DFT results

* 4H-SiC [P63mc], beryllium-chlorine pair (Be_{Si}–Cl_{C}), at the hexagonal C site and the quasi-cubic Si site, total magnetic moment 0 μB (charge +1) and 1 μB (charge 0), metastable state of charge +1: DFT-HSE06 (remark: depends on the cell's size; such values missed their lab check) emission FWHM at 0 K for hole capture in charge state 0 0.48 eV
* aluminum nitride AlN, gallium-vacancy pair (Ga_{Al}–Va_{N}), overall spin moment 1 μB when the defect charge is 0, 0 μB when it is -1, metastable arrangement when it is 0: DFT-HSE06 (remark: such values missed their lab check) emission FWHM at 0 K for hole capture in charge state -1 0.53 eV
* Si, carbon-antimony pair (C_{Si}–Sb_{Si}), μ_tot(q = 0) = 1 μB, μ_tot(q = -1) = 0 μB: HISS (remark: such values missed their lab check) emission FWHM at 0 K for hole capture in charge state -1 0.19 eV
* zinc-blende GaAs [F-43m], interstitial N, net spin 0 μB at charge +1 and 1 μB at charge 0, in a metastable form at charge +1: DD-r2SCAN (remark: one charge would lose its carrier to a band; such values missed their lab check) emission linewidth at 0 K for electron capture by the +1 charge state 0.11 eV
* zinc oxide ZnO, gallium-vacancy pair (Ga_{Zn}–Va_{Zn}), μ_tot(q = 0) = 1 μB, μ_tot(q = -1) = 0 μB: HISS (remark: such values missed their lab check) emission linewidth at 0 K for electron capture by the 0 charge state 0.49 eV
* rutile SnO2 [P42/mnm], vacant tin site (Va_{Sn}), μ_tot(q = -2) = 2 μB, μ_tot(q = -3) = 1 μB: HISS (remark: one charge is never the lowest (negative U); such values missed their lab check) emission FWHM at 0 K for hole capture in charge state -3 0.55 eV
* tetragonal SrTiO3 [I4/mcm], Mo on Ti's site, net spin 1 μB at charge +1 and 2 μB at charge 0: HISS (remark: depends on the cell's size; may include a distortion of the host itself; such values missed their lab check) emission FWHM at 0 K for hole capture in charge state 0 0.55 eV
* monoclinic HfO2 [P21/c], Al on Hf's site next to a vacancy of O, on the O site with 3 Hf neighbours at a mean 2.08 Å, net spin 0 μB at charge +1 and 1 μB at charge 0: DFT-HSE06 (remark: the host also self-traps holes; such values missed their lab check) emission FWHM at 0 K for hole capture in charge state 0 0.51 eV
* cubic C [Fd-3m], substitutional nitrogen (N_{C}), μ_tot(q = +1) = 0 μB, μ_tot(q = 0) = 1 μB: DFT-r2SCAN (remark: such values missed their lab check) emission FWHM at 0 K for hole capture in charge state 0 0.53 eV
* monoclinic Ga2O3, carbon-hydrogen pair (C_{O}–H_{i}), O sublattice position coordinated by 3 Ga atoms, mean separation 1.91 Å, total spin magnetization 1 μB (charge state 0), 0 μB (charge state -1): HISS (remark: one charge is never the lowest (negative U); such values missed their lab check) emission linewidth at 0 K for electron capture by the 0 charge state 0.58 eV
* β-Si3N4 [P63/m], phosphorus-phosphorus pair (P_{Si}–P_{Si}), overall spin moment 1 μB when the defect charge is +1, 0 μB when it is 0, metastable arrangement when it is 0: DD-r2SCAN (remark: one charge is never the lowest (negative U); such values missed their lab check) emission linewidth at 0 K for electron capture by the +1 charge state 0.61 eV, emission FWHM at 0 K for hole capture in charge state 0 0.64 eV
* rutile GeO2 [P42/mnm], W on Ge's site, net spin 1 μB at charge +1 and 2 μB at charge 0: DFT-HSE06 (remark: such values missed their lab check) emission FWHM at 0 K for hole capture in charge state 0 0.63 eV